LaScPd₆ [P4/mmm], neutral Pd vacancy (next to 8 Pd and 4 Sc), pure-element reservoirs, 32-atom supercell by DFT (PBEsol) → E_f 1.99 eV
ordered HfS₀.₅Se₁.₅ [Pmn2₁], 2D slab, 2L by HSE06+D3 (remark: doubtful) → CBM depth below vacuum 4.88 eV
CeRuSn [C2/m] by SevenNet-l3i5 (machine-learned potential) → formation energy per atom -0.64 eV atom⁻¹
ordered YSc₂In₀.₅Ga₀.₅C [I4/mmm] by r2SCAN+D3(BJ) → formation energy per atom -0.78 eV atom⁻¹
CuNiAl₁₂ [R3̄] by HSE06 hybrid DFT (remark: doubtful: it includes the strain energy of another functional's geometry) → formation energy per atom -0.08 eV atom⁻¹
SnSi₂Ge₃ [C2/m] by DFT (PBEsol) → frequency of the lowest Γ-point optical mode (negative values denote imaginary frequencies) 54.38 cm⁻¹
Zr5AlPb2 [I4/mcm], (101) surface, 12.3 Å film by HSEsol → work function 3.63 eV
HgZn₂S₃ [P2₁] by PET-OMat-S (machine-learned potential) → formation energy per atom -0.56 eV atom⁻¹
RhPt5 [Cmmm], (100) surface, 3.9 Å film by HSE06 hybrid DFT → calculated E_gap 0.00 eV
Ag₂HgGeTeS₃ [P1] by PBE0 (remark: doubtful: it includes the strain energy of another functional's geometry) → ΔH_mix relative to Ag₂HgGeTe₄ (I4̄) and Ag₂HgGeS₄ (I4̄) 20.66 meV/atom
Mg2PN3 [Cmc21], Ga substituting for P, 1 in 6 by DFT (PBEsol) (remark: doubtful: the moment doesn't fit the electron count, so bands are partly filled on this k-mesh) → total spin moment per cell 1.432 Bohr magnetons, max. atomic spin moment m_s 0.212 Bohr magnetons
LaAu2GaSi [P4/nmm], (100) surface, 10.8 Å film by PBEsol+D3(BJ) → work function 4.11 eV
Hf₂TiV₂S₁₀ [P3̄m1], Nb atom occupying a vanadium lattice site, 1 in every 6 substituted by rVV10 → substitution energy E_sub -0.80 eV
FeSbSe [P2₁/c], Co atom occupying a Fe lattice site, 1 in every 12 substituted by r2SCAN meta-GGA (remark: doubtful) → total spin moment per cell 1 Bohr magnetons, max. atomic spin moment m_s 1.281 Bohr magnetons
TlCdSbBr6 [P312] by DFT (PBEsol) → formation energy per atom -0.87 eV atom⁻¹
Ti₂Cr₂C₃N [R3̄m], (112̄0)-oriented surface, thickness t = 5.9 Å by r2SCAN meta-GGA → mean nearest-neighbour (NN) spacing 1.935 Å, vertical distance between the film's topmost and bottommost nuclei 4.477 Å, minimum nearest-neighbour distance 1.840 Å
Sr2Bi3 [Pnna], (001) surface, 6.6 Å film by HSE06 hybrid DFT → density of states within about 0.2 eV of the Fermi energy 0.485 states/eV per atom
Ba2Zn2AsSbF2 [P4mm], Au substituting for Zn, 1 in 8 by r2SCAN meta-GGA → calculated electronic gap between occupied and empty levels 0.000 eV
CdCoOS [P4/nmm], (101) surface, 10.2 Å film by DFT (PBEsol) → surface energy per unit area 0.70 J m⁻²
Cu₂SiSeTe₂ [Cmc2₁], (010)-oriented surface, thickness t = 10.5 Å by WC → CBM depth below vacuum 4.55 eV
ordered In₀.₈Al₀.₂P [I4̄m2], (100)-oriented surface, thickness t = 4.1 Å by PET-OMAD-S (machine-learned potential) → surface energy per unit area 0.64 J m⁻²
ScPd₅Ge₂ [Immm] by HSE06 hybrid DFT → density of states within about 0.4 eV of the Fermi energy 0.328 states/eV per atom
CoNiCu₃ [Cm] by DFT-LDA → density of states within about 0.4 eV of the Fermi energy 0.904 states/eV per atom, degree of spin polarisation around E_F -34.98 %, max. atomic spin moment m_s 1.438 Bohr magnetons
SrGaTaO₅ [C2/c] by DFT (PBEsol) → atomic volume 13.6 Å3/atom
La₃YBi₃Sb [Amm2] by PET-OMat-S (machine-learned potential) → atomic volume 35.2 Å3/atom
Ba₄Ag₂N [P2₁/m], (010)-oriented surface, thickness t = 11.5 Å by DFT (PBEsol) (remark: doubtful: the cells may differ in a second way, such as a distortion that only some of them made, so their differences needn't come from the stated change) → work function 2.14 eV
LaYRhCu, (110)-cut slab, roughly 10 angstroms thick by DFT (PBEsol) (remark: doubtful) → density of states within about 0.2 eV of the Fermi energy 0.874 states/eV per atom
CoPt₈ [I4/mmm] by HSE06 hybrid DFT → density of states within about 0.2 eV of the Fermi energy 0.602 states/eV per atom, degree of spin polarisation around E_F -1.05 %, max. atomic spin moment m_s 2.516 Bohr magnetons
PtPd₃In₄ [R3̄m], neutral Pt vacancy, pure-element reservoirs, 32-atom supercell by HSE06 hybrid DFT (remark: doubtful: it includes the strain energy of another functional's geometry) → E_f 1.31 eV
MgIrP [P2₁/c], (010)-oriented surface, thickness t = 5.2 Å by r2SCAN+SOC → work function 4.48 eV
Ba₃NF₃ [P2₁/m], (010)-oriented surface, thickness t = 8.0 Å by HSE06 hybrid DFT → calculated direct band gap 1.575 eV
Ca₂B₂SiO₇ [P4̄2₁m], Cl atom occupying an O lattice site (next to 2 B), 1 in every 28 substituted by r2SCAN meta-GGA → lattice parameter a 7.232 Å, length of lattice vector c 4.896 Å, average distance from the dopant site to its 2 nearest neighbors 2.057 Å, per-atom volume change ΔV/V_0 5.559 %